Relaxed structures from a DFT study of interstitial Cu at the Cd core of the 30° Shockley partial in CdTe (F-43m)

They can include metastable forms and reference structures, such as a clean host or a free molecule. Learned potentials proposed many of the starting structures, and made any amorphous part.

The defect in the perfect supercell (Cd288CuTe288, charge +1), relaxed in r2SCAN:
577
Lattice="24.0947 -22.7167 0 24.0947 22.7167 0 0 0 18.5481" pbc="T T T"
Te 24.096 -19.878 0.002
Cd 26.773 -18.931 0.002
Te 18.744 -16.075 0.002
Te 26.774 -16.09 0.001
Cd 21.423 -15.135 0.002
Cd 29.449 -15.147 0.002
Te 13.386 -12.296 0.002
Te 21.423 -12.297 0.001
Te 29.457 -12.305 -0.001
Cd 16.064 -11.352 0.001
Cd 24.099 -11.353 0.001
Cd 32.127 -11.358 0.009
Te 16.064 -8.514 0.001
Te 24.103 -8.514 0.001
Cd 10.706 -7.573 0.002
Cd 18.742 -7.572 0.001
Cd 26.778 -7.57 0.001
Cd 34.845 -7.602 0.017
Te 42.824 -4.756 0.003
Te 10.705 -4.734 0.001
Te 18.742 -4.732 0.001
Te 26.776 -4.731 0.001
Cd 5.35 -3.788 0
Cd 13.384 -3.792 0.001
Cd 21.419 -3.787 0.002
Cd 29.448 -3.781 0.002
Te 13.384 -0.951 0.001
Te 45.511 -0.952 0.001
Te 5.348 -0.949 0
Te 21.419 -0.947 0.002
Te 29.452 -0.945 0.001
Te 37.466 -0.855 0.03
Cd 0.002 -0.001 0.004
Cd 8.027 -0.008 0.001
Cd 16.063 -0.013 0.002
Cd 24.096 -0.003 0.002
Cd 32.126 0.004 0.005
Cd 40.167 0.036 0.013
Te 8.025 2.833 0.001
Te 16.064 2.829 0.003
Te 24.097 2.837 0.002
Te 32.128 2.841 0.002
Te 40.161 2.868 0.004
Cd 10.702 3.767 0.001
Cd 18.742 3.77 0.004
Cd 26.773 3.784 0.002
Cd 34.798 3.804 0.003
Cd 42.842 3.806 0.004
Te 10.698 6.612 0.002
Te 18.744 6.615 0.008
Te 26.773 6.624 0.002
Te 34.802 6.64 0.002
Cd 13.38 7.513 0.006
Cd 21.426 7.553 0.004
Cd 29.451 7.571 0.001
Cd 37.48 7.584 0.002
Te 13.374 10.37 0.021
Te 21.424 10.397 0.009
Te 29.447 10.411 0.002
Cd 24.104 11.352 0.002
Cd 32.125 11.362 0.002
Te 24.089 14.192 0.006
Te 32.121 14.2 0.002
Cd 26.771 15.142 0.003
Te 26.765 17.981 0
Cd 21.417 18.924 0.005
Cd 37.412 -3.67 0.123
Cd 22.759 -18.926 2.319
Te 22.758 -16.088 2.319
Te 30.781 -16.099 2.321
Cd 17.404 -15.133 2.321
Cd 25.434 -15.143 2.319
Te 17.404 -12.296 2.32
Te 25.438 -12.303 2.318
Te 33.454 -12.323 2.323
Cd 12.046 -11.354 2.321
Cd 20.082 -11.353 2.32
Cd 28.112 -11.359 2.318
Te 36.133 -8.554 2.34
Te 12.045 -8.515 2.321
Te 20.084 -8.515 2.32
Te 28.13 -8.519 2.313
Cd 14.724 -7.573 2.321
Cd 22.76 -7.57 2.32
Cd 30.806 -7.574 2.309
Cd 38.787 -7.603 2.301
Te 38.829 -4.758 2.313
Te 6.687 -4.733 2.319
Te 14.724 -4.733 2.32
Te 22.76 -4.731 2.32
Te 30.792 -4.736 2.316
Cd 9.366 -3.789 2.319
Cd 17.402 -3.792 2.32
Cd 25.435 -3.786 2.321
Cd 33.463 -3.794 2.317
Cd 41.501 -3.773 2.323
Te 17.403 -0.951 2.32
Te 33.467 -0.955 2.319
Te 1.335 -0.95 2.321
Te 9.366 -0.949 2.319
Te 25.436 -0.947 2.32
Te 41.498 -0.943 2.319
Cd 4.014 -0.003 2.32
Cd 12.044 -0.009 2.319
Cd 20.08 -0.006 2.321
Cd 28.11 0.001 2.321
Cd 44.18 0.008 2.318
Te 4.011 2.836 2.321
Te 12.045 2.833 2.319
Te 20.081 2.835 2.323
Te 28.112 2.839 2.321
Te 44.174 2.843 2.319
Te 36.136 2.878 2.332
Cd 6.688 3.776 2.321
Cd 14.725 3.766 2.322
Cd 22.759 3.778 2.322
Cd 30.788 3.788 2.321
Cd 38.821 3.806 2.325
Te 14.728 6.611 2.326
Te 22.759 6.62 2.325
Te 30.788 6.626 2.321
Te 38.82 6.641 2.322
Cd 9.361 7.55 2.325
Cd 17.399 7.569 2.317
Cd 25.437 7.568 2.321
Cd 33.462 7.58 2.322
Te 17.395 10.422 2.314
Te 25.431 10.409 2.323
Te 33.462 10.418 2.321
Cd 12.028 11.323 2.348
Cd 20.084 11.359 2.315
Cd 28.111 11.356 2.32
Te 20.043 14.2 2.302
Te 28.104 14.196 2.322
Cd 22.735 15.144 2.312
Cd 30.783 15.145 2.32
Te 22.75 17.981 2.321
Cd 25.433 18.929 2.319
Cd 36.119 0.053 2.359
Te 24.092 -19.876 4.638
Cd 26.77 -18.932 4.639
Te 18.741 -16.088 4.637
Te 26.768 -16.093 4.638
Cd 29.444 -15.151 4.64
Cd 21.418 -15.142 4.637
Te 13.386 -12.297 4.639
Te 21.421 -12.303 4.637
Te 29.446 -12.31 4.638
Cd 16.064 -11.353 4.64
Cd 24.096 -11.358 4.636
Cd 32.117 -11.367 4.643
Te 16.065 -8.515 4.639
Te 24.104 -8.518 4.635
Te 32.126 -8.527 4.638
Cd 10.704 -7.572 4.638
Cd 18.744 -7.573 4.639
Cd 26.781 -7.575 4.632
Te 10.705 -4.732 4.638
Te 18.743 -4.733 4.639
Te 26.778 -4.736 4.637
Te 34.809 -4.738 4.636
Te 42.834 -4.728 4.637
Cd 5.349 -3.789 4.638
Cd 13.383 -3.79 4.638
Cd 21.419 -3.788 4.639
Cd 29.451 -3.789 4.639
Cd 37.486 -3.794 4.638
Te 5.349 -0.95 4.638
Te 29.451 -0.951 4.638
Te 37.484 -0.955 4.636
Te 13.384 -0.95 4.638
Te 21.419 -0.948 4.64
Te 45.51 -0.943 4.638
Cd 0.001 0.003 4.639
Cd 8.028 -0.008 4.638
Cd 16.063 -0.01 4.638
Cd 24.096 -0.003 4.639
Cd 32.125 -0.003 4.638
Cd 40.157 0.008 4.64
Te 8.028 2.833 4.639
Te 16.066 2.832 4.639
Te 24.096 2.837 4.64
Te 32.127 2.836 4.639
Te 40.158 2.843 4.638
Cd 10.705 3.771 4.639
Cd 18.739 3.785 4.637
Cd 26.772 3.784 4.639
Cd 42.836 3.792 4.638
Te 10.705 6.614 4.64
Te 18.736 6.631 4.636
Te 26.771 6.624 4.64
Te 34.8 6.64 4.643
Cd 13.381 7.547 4.643
Cd 21.417 7.57 4.637
Cd 29.449 7.572 4.639
Cd 37.48 7.582 4.641
Te 13.388 10.392 4.647
Te 21.409 10.413 4.636
Te 29.445 10.411 4.64
Cd 16.054 11.359 4.642
Cd 24.091 11.358 4.637
Cd 32.122 11.364 4.637
Te 16.057 14.2 4.617
Te 24.074 14.198 4.632
Te 32.119 14.202 4.639
Cd 26.758 15.142 4.636
Cd 18.737 15.153 4.639
Te 26.764 17.981 4.638
Cd 21.42 18.938 4.639
Cd 34.791 -7.571 4.658
Cd 34.794 3.806 4.654
Cd 22.756 -18.927 6.956
Te 22.754 -16.09 6.956
Te 30.783 -16.098 6.956
Cd 17.403 -15.141 6.956
Cd 25.431 -15.145 6.956
Te 17.404 -12.302 6.956
Te 25.432 -12.306 6.956
Te 33.461 -12.316 6.957
Cd 12.046 -11.352 6.956
Cd 20.082 -11.357 6.956
Cd 28.106 -11.362 6.957
Te 12.045 -8.514 6.956
Te 20.086 -8.518 6.956
Te 28.112 -8.522 6.956
Te 36.15 -8.532 6.957
Cd 14.724 -7.571 6.956
Cd 22.765 -7.574 6.956
Cd 30.783 -7.575 6.956
Cd 38.822 -7.574 6.957
Te 6.686 -4.734 6.956
Te 14.724 -4.731 6.956
Te 22.761 -4.735 6.956
Te 30.795 -4.737 6.956
Te 38.827 -4.738 6.956
Cd 9.365 -3.791 6.956
Cd 17.402 -3.79 6.956
Cd 25.437 -3.791 6.956
Cd 33.467 -3.784 6.956
Cd 41.501 -3.775 6.956
Te 9.366 -0.951 6.956
Te 25.436 -0.952 6.956
Te 1.335 -0.948 6.956
Te 17.403 -0.95 6.956
Te 33.469 -0.949 6.956
Te 41.497 -0.941 6.956
Cd 4.014 -0.002 6.956
Cd 12.045 -0.01 6.956
Cd 20.078 0.001 6.956
Cd 28.11 -0.003 6.956
Cd 36.147 -0.004 6.956
Cd 44.176 0.008 6.956
Te 4.012 2.837 6.956
Te 12.046 2.831 6.956
Te 20.077 2.843 6.956
Te 28.11 2.836 6.956
Te 36.144 2.835 6.956
Te 44.172 2.844 6.956
Cd 6.689 3.778 6.956
Cd 14.723 3.769 6.957
Cd 22.756 3.785 6.956
Cd 30.785 3.784 6.956
Cd 38.818 3.792 6.956
Te 14.727 6.612 6.957
Te 22.753 6.627 6.956
Te 30.787 6.623 6.956
Te 38.82 6.629 6.956
Cd 9.363 7.559 6.957
Cd 17.399 7.568 6.956
Cd 25.432 7.572 6.956
Cd 33.457 7.589 6.956
Te 17.397 10.413 6.956
Te 25.425 10.413 6.956
Te 33.461 10.424 6.956
Cd 12.037 11.344 6.957
Cd 20.076 11.359 6.956
Cd 28.106 11.358 6.956
Te 20.067 14.2 6.957
Te 28.094 14.197 6.956
Cd 22.751 15.146 6.957
Cd 30.775 15.144 6.956
Te 22.751 17.984 6.956
Cd 25.432 18.931 6.956
Te 24.092 -19.876 9.275
Cd 26.77 -18.932 9.274
Te 18.741 -16.087 9.275
Te 26.768 -16.093 9.275
Cd 29.444 -15.151 9.274
Cd 21.418 -15.142 9.276
Te 13.386 -12.297 9.274
Te 21.42 -12.303 9.276
Te 29.446 -12.31 9.275
Cd 16.064 -11.353 9.273
Cd 24.096 -11.357 9.276
Cd 32.118 -11.367 9.27
Te 16.065 -8.515 9.274
Te 24.104 -8.518 9.277
Te 32.126 -8.527 9.275
Cd 10.704 -7.572 9.274
Cd 18.744 -7.573 9.274
Cd 26.781 -7.575 9.281
Cd 34.792 -7.571 9.255
Te 10.705 -4.732 9.275
Te 18.743 -4.733 9.274
Te 26.778 -4.736 9.276
Te 34.81 -4.738 9.277
Te 42.834 -4.729 9.276
Cd 5.35 -3.789 9.275
Cd 13.383 -3.79 9.275
Cd 21.419 -3.788 9.273
Cd 29.451 -3.789 9.273
Cd 37.486 -3.795 9.274
Te 5.349 -0.95 9.275
Te 29.451 -0.951 9.275
Te 37.484 -0.955 9.276
Te 13.384 -0.95 9.275
Te 21.419 -0.947 9.273
Te 45.51 -0.943 9.275
Cd 0.001 0.003 9.274
Cd 8.028 -0.008 9.275
Cd 16.063 -0.01 9.275
Cd 24.096 -0.003 9.273
Cd 32.124 -0.003 9.275
Cd 40.157 0.008 9.273
Te 8.028 2.833 9.274
Te 16.065 2.832 9.274
Te 24.096 2.837 9.272
Te 32.127 2.836 9.274
Te 40.158 2.843 9.275
Cd 10.705 3.771 9.274
Cd 18.739 3.785 9.275
Cd 26.772 3.784 9.274
Cd 34.794 3.807 9.258
Cd 42.836 3.792 9.275
Te 10.705 6.614 9.273
Te 18.737 6.63 9.277
Te 26.771 6.624 9.273
Te 34.8 6.641 9.269
Cd 13.381 7.547 9.27
Cd 21.417 7.57 9.275
Cd 29.449 7.572 9.274
Cd 37.48 7.582 9.272
Te 13.388 10.392 9.267
Te 21.409 10.414 9.277
Te 29.445 10.411 9.273
Cd 16.055 11.359 9.27
Cd 24.091 11.358 9.275
Cd 32.122 11.364 9.276
Te 16.057 14.2 9.297
Te 24.074 14.198 9.282
Te 32.119 14.202 9.274
Cd 26.758 15.142 9.277
Cd 18.737 15.152 9.275
Te 26.765 17.981 9.275
Cd 21.42 18.938 9.273
Cd 22.759 -18.926 11.594
Te 22.758 -16.088 11.594
Te 30.781 -16.099 11.592
Cd 17.404 -15.133 11.591
Cd 25.434 -15.143 11.594
Te 17.404 -12.296 11.593
Te 25.438 -12.303 11.595
Te 33.455 -12.323 11.59
Cd 12.046 -11.354 11.592
Cd 20.082 -11.353 11.593
Cd 28.112 -11.359 11.595
Te 36.133 -8.554 11.574
Te 12.045 -8.515 11.592
Te 20.084 -8.515 11.593
Te 28.13 -8.519 11.6
Cd 14.724 -7.573 11.592
Cd 22.76 -7.57 11.593
Cd 30.806 -7.574 11.604
Cd 38.788 -7.604 11.615
Te 38.829 -4.758 11.599
Te 6.687 -4.733 11.594
Te 14.724 -4.733 11.593
Te 22.76 -4.731 11.593
Te 30.791 -4.736 11.596
Cd 9.366 -3.789 11.594
Cd 17.402 -3.792 11.593
Cd 25.435 -3.786 11.592
Cd 33.463 -3.795 11.595
Cd 41.501 -3.773 11.589
Te 17.403 -0.951 11.593
Te 33.467 -0.955 11.593
Te 1.335 -0.95 11.592
Te 9.366 -0.949 11.594
Te 25.436 -0.947 11.592
Te 41.498 -0.942 11.593
Cd 4.014 -0.003 11.593
Cd 12.044 -0.009 11.594
Cd 20.08 -0.006 11.591
Cd 28.11 0 11.592
Cd 44.18 0.008 11.594
Cd 36.119 0.054 11.552
Te 4.011 2.836 11.592
Te 12.045 2.833 11.594
Te 20.081 2.835 11.589
Te 28.112 2.839 11.592
Te 44.174 2.843 11.594
Te 36.136 2.879 11.58
Cd 6.688 3.776 11.592
Cd 14.725 3.766 11.591
Cd 22.759 3.778 11.591
Cd 30.788 3.788 11.591
Cd 38.821 3.806 11.587
Te 14.728 6.611 11.587
Te 22.759 6.62 11.588
Te 30.788 6.626 11.592
Te 38.82 6.641 11.591
Cd 9.361 7.55 11.588
Cd 17.399 7.568 11.595
Cd 25.437 7.568 11.592
Cd 33.462 7.58 11.591
Te 17.396 10.421 11.597
Te 25.431 10.409 11.59
Te 33.462 10.418 11.592
Cd 12.029 11.322 11.567
Cd 20.084 11.36 11.597
Cd 28.111 11.357 11.592
Te 20.043 14.201 11.612
Te 28.104 14.196 11.591
Cd 22.735 15.144 11.601
Cd 30.783 15.145 11.593
Te 22.75 17.981 11.591
Cd 25.433 18.929 11.594
Cd 37.411 -3.668 13.787
Te 24.096 -19.878 13.911
Cd 26.773 -18.931 13.911
Te 18.744 -16.075 13.911
Te 26.774 -16.09 13.912
Cd 21.423 -15.135 13.911
Cd 29.449 -15.147 13.911
Te 13.386 -12.296 13.911
Te 21.423 -12.297 13.912
Te 29.457 -12.305 13.914
Cd 16.064 -11.352 13.911
Cd 24.099 -11.353 13.912
Cd 32.127 -11.358 13.904
Te 16.064 -8.514 13.912
Te 24.103 -8.514 13.912
Te 32.163 -8.518 13.928
Cd 10.706 -7.573 13.911
Cd 18.742 -7.572 13.912
Cd 26.778 -7.57 13.912
Cd 34.845 -7.603 13.897
Te 34.81 -4.757 13.921
Te 42.824 -4.756 13.909
Te 10.705 -4.734 13.912
Te 18.742 -4.732 13.912
Te 26.776 -4.731 13.912
Cd 5.35 -3.788 13.913
Cd 13.384 -3.792 13.912
Cd 21.419 -3.787 13.911
Cd 29.448 -3.781 13.911
Te 13.384 -0.951 13.912
Te 45.511 -0.952 13.911
Te 5.348 -0.949 13.912
Te 21.419 -0.947 13.911
Te 29.452 -0.945 13.912
Te 37.466 -0.854 13.882
Cd 0.002 -0.001 13.909
Cd 8.027 -0.008 13.912
Cd 16.063 -0.013 13.911
Cd 24.096 -0.003 13.911
Cd 32.126 0.004 13.907
Cd 40.167 0.036 13.899
Te 8.025 2.833 13.912
Te 16.064 2.829 13.91
Te 24.097 2.837 13.911
Te 32.128 2.841 13.911
Te 40.161 2.868 13.909
Cd 10.702 3.767 13.912
Cd 18.742 3.769 13.908
Cd 26.773 3.784 13.911
Cd 34.798 3.804 13.909
Cd 42.842 3.806 13.908
Te 10.699 6.612 13.911
Te 18.744 6.615 13.904
Te 26.773 6.624 13.911
Te 34.802 6.64 13.911
Cd 13.381 7.514 13.907
Cd 21.426 7.553 13.909
Cd 29.451 7.572 13.911
Cd 37.48 7.584 13.911
Te 13.376 10.371 13.894
Te 21.423 10.397 13.904
Te 29.447 10.411 13.911
Cd 16.055 11.277 13.924
Cd 24.103 11.352 13.911
Cd 32.125 11.362 13.911
Te 24.09 14.192 13.907
Te 32.121 14.2 13.911
Cd 26.771 15.142 13.91
Te 26.765 17.981 13.913
Cd 21.417 18.924 13.907
Te 15.987 14.184 14.039
Cd 18.731 15.115 13.955
Cd 22.779 -18.908 16.23
Te 22.766 -16.073 16.23
Te 30.791 -16.088 16.23
Cd 17.405 -15.132 16.23
Cd 25.443 -15.135 16.23
Te 17.404 -12.295 16.23
Te 25.442 -12.296 16.23
Te 33.474 -12.297 16.23
Cd 12.046 -11.353 16.23
Cd 20.082 -11.352 16.23
Cd 28.116 -11.354 16.23
Te 12.045 -8.515 16.23
Te 20.084 -8.514 16.23
Te 28.124 -8.515 16.23
Te 36.289 -8.536 16.231
Cd 14.724 -7.572 16.23
Cd 22.761 -7.57 16.23
Cd 30.793 -7.564 16.23
Cd 38.818 -6.909 16.232
Te 6.687 -4.734 16.23
Te 14.724 -4.733 16.231
Te 22.759 -4.731 16.23
Te 30.794 -4.728 16.23
Te 38.822 -4.245 16.229
Cd 9.366 -3.792 16.23
Cd 17.402 -3.791 16.23
Cd 25.434 -3.785 16.23
Cd 33.462 -3.775 16.23
Cd 41.641 -3.666 16.23
Te 9.365 -0.951 16.23
Te 17.403 -0.951 16.23
Te 1.335 -0.946 16.23
Te 25.436 -0.946 16.23
Te 33.468 -0.944 16.23
Te 41.532 -0.852 16.23
Cd 4.014 0.001 16.23
Cd 12.044 -0.013 16.23
Cd 20.079 -0.006 16.23
Cd 28.11 0.002 16.23
Cd 36.129 0.034 16.23
Cd 44.223 0.056 16.23
Te 4.015 2.841 16.23
Te 12.043 2.829 16.23
Te 20.08 2.836 16.23
Te 28.112 2.84 16.23
Te 36.14 2.867 16.23
Te 44.191 2.881 16.23
Cd 6.692 3.785 16.23
Cd 14.723 3.757 16.23
Cd 22.759 3.777 16.23
Cd 30.788 3.787 16.23
Cd 38.82 3.807 16.23
Te 14.724 6.604 16.231
Te 22.759 6.619 16.23
Te 30.788 6.626 16.23
Te 38.821 6.642 16.23
Cd 17.408 7.517 16.23
Cd 9.372 7.568 16.23
Cd 25.438 7.567 16.23
Cd 33.463 7.582 16.23
Te 17.422 10.374 16.23
Te 25.434 10.407 16.23
Te 33.462 10.419 16.23
Cd 12.065 11.272 16.231
Cd 20.112 11.326 16.23
Cd 28.114 11.357 16.23
Cu 14.724 13.302 16.236
Te 20.099 14.166 16.231
Te 28.103 14.196 16.231
Cd 22.781 15.148 16.23
Cd 30.783 15.143 16.23
Te 22.748 17.982 16.23
Cd 25.432 18.933 16.23
Te 15.988 14.183 18.427
Te 32.163 -8.518 18.533
Te 34.81 -4.757 18.539
Cd 16.053 11.275 18.533
Cd 18.733 15.115 18.508
